{"compound": "monoclinic HfO2", "space_group": "P2_1/c", "system": "substitutional As on the Hf site, charge -2, spin 1/2, about C1 symmetry, nucleus: O with 3 Hf at 2.05 to 2.14 Å, 2.37 Å from the atom with the most spin", "method": "PBEsol on HSE06 geometries", "remark": "this charge is never the stable one", "Fermi contact hyperfine coupling a_iso of ¹⁷O [MHz]": -24.1, "b(¹⁷O) in A∥ = a + 2b [MHz]": -4.96, "¹⁷O quadrupole coupling constant [MHz]": 0.53, "spin density integrated over the atom's Voronoi cell [electrons]": 0.046}
{"compound": "alpha-quartz SiO2", "space_group": "P3221", "system": "F on O's site next to a vacancy of Si, charge 0, spin 1/2, about C1 symmetry, nucleus: O with 2 Si at 1.61 to 1.62 Å, 2.52 Å from the atom with the most spin", "method": "PBEsol on HSE06 geometries", "Fermi contact hyperfine coupling a_iso of ¹⁷O [MHz]": 0.45, "b(¹⁷O) in A∥ = a + 2b [MHz]": -14.7, "¹⁷O quadrupole coupling constant [MHz]": -4.57, "spin density integrated over the atom's Voronoi cell [electrons]": 0.085}